formula & space group & method & E$_{form}$ [eV/atom] \\
\hline
TiPd$_5$Al$_2$ & I4/mmm, #139 & DFT-r2SCAN & -0.79 \\
TaNbO$_5$ & Cc, #9 & DFT-r2SCAN & -2.94 \\
C$_{12}$H$_{16}$FNO$_4$ & P$\bar{1}$, #2 & r²SCAN+rVV10 & -0.36 \\
Na(NH$_3$)I & P2$_1$/m, #11 & r²SCAN+rVV10 & -0.73 \\
Rb$_3$TlNp$_3$S$_8$ & R$\bar{3}$m, #166 & r²SCAN+rVV10 & -1.58 \\
MgNi$_6$As$_4$ & P$\bar{6}$m2, #187 & DFT-r2SCAN & -0.31 \\
KMgMoF$_6$ & Imma, #74 & r²SCAN+U & -3.21 \\
Ca$_8$Rh$_3$Ag$_2$ & Cmmm, #65 & DFT-r2SCAN & -0.26 \\
K2Zn2O3 & P21/c & DFT-r2SCAN & -1.55 \\
EuCu2SiS4 & I-42m & DFT-r2SCAN & -1.02 \\
caesium copper trichloride & C2/c, #15 & r²SCAN+U+rVV10 & -1.43 \\
Rb2AgCuBr4Cl2 & I4/mmm & r²SCAN+U+rVV10 & -1.14 \\
RaGd$_2$CoO$_5$ & Immm, #71 & r²SCAN+U & -3.03 \\
C$_6$H$_6$F$_4$N$_2$O$_3$ & P2$_1$, #4 & r²SCAN+rVV10 & -0.83 \\
La$_8$GaAl$_7$O$_{24}$ & Pm$\bar{3}$m, #221 & DFT-r2SCAN & -3.53 \\
Pd$_2$AuIn$_4$ & R$\bar{3}$m, #166 & DFT-r2SCAN & -0.42 \\
Mg$_3$V$_2$Al$_{18}$ & Fd$\bar{3}$m, #227 & DFT-r2SCAN & -0.15 \\
CsI5 & Cmcm & r²SCAN+rVV10 & -0.61 \\
BaYPdTe$_3$ & Cmcm, #63 & r²SCAN+rVV10 & -1.46 \\
quasi-skutterudite Ca$_3$Rh$_4$Sn$_{13}$ & - & DFT-r2SCAN & -0.49 \\
NaGaCl$_2$F$_2$ & Cmcm, #63 & DFT-r2SCAN & -2.27 \\
Ba2NiUS5 & Cmc21 & r²SCAN+rVV10 & -1.82 \\
TbFeSi & P4/nmm, #129 & DFT-r2SCAN & -0.55 \\
LaBiO$_2$Se & P2$_1$/m, #11 & DFT-r2SCAN & -2.19 \\
U$_2$H$_2$IBr$_3$ & P3m1, #156 & r²SCAN+rVV10 & -1.28 \\
Li$_4$PtGeO$_6$ & C2, #5 & DFT-r2SCAN & -1.83 \\
NaMgNpBr$_6$ & P$\bar{3}$1c, #163 & r²SCAN+U & -1.81 \\
Cm2Tl3Pb3 & Pmmm & DFT-r2SCAN & -0.32 \\
YRhPdIn & F-43m & DFT-r2SCAN & -0.80 \\
HfTi$_2$Sn & P4/mmm, #123 & DFT-r2SCAN & -0.29 \\
Mg$_3$Ir$_8$B$_6$ & Fmmm, #69 & DFT-r2SCAN & -0.45 \\
Na$_3$Pa$_3$UN$_8$ & R$\bar{3}$m, #166 & DFT-r2SCAN & -1.41 \\